DFT results

| Compound | System | Theory | Remark | Result |
|---|---|---|---|---|
| C_2O≡Si• center near the SiO2/3C-SiC(001) interface | 0.8 Å into the 3C-SiC from interface 1, total charge 0, reaction: Si• + H2O → Si-OH + H | LC-ωPBE | one path at one site in one model; the bonds that change differ from those named; a higher saddle may be missing; not checked against measurements | E_TS − E(DB⁰) − E(H2O, gas) 2.49 eV |
| SiO2 on pseudomorphic Si0.5Ge0.5(001) with the in-plane lattice constant of Si | Si dangling bond (backed by two Si and one Ge, a centre of the Pb family) near the interface, 0.9 Å into the Si0.5Ge0.5 from interface 1, total charge 0, reaction: Si• + H2O → Si-OH + H | HISS | one path at one site in one model; the bonds that change differ from those named; the released atom ends up bonded, not free; may include a change elsewhere in the stack; not checked against measurements | E_TS − E(DB⁰) − E(H2O, gas) 0.96 eV; energy of the final state with respect to the neutral dangling bond plus free H2O -0.37 eV |